## Si(100)(2×1)-Cl, one Cl atop each dimer atom, etch step (*Si)2(*SiCl)GeCl + HCl(g) → (*Si)2GeCl2 + *SiHCl (HCl breaking the Ge-Si dimer bond; Ge in place of the reacting Si atom), 1.18 nm² cell
r2SCAN+rVV10 results
remark: not checked against measurements
energy of adsorption before the reaction step (negative if bound): -0.18 eV
reaction energy referenced to the separated reactants: 0.27 eV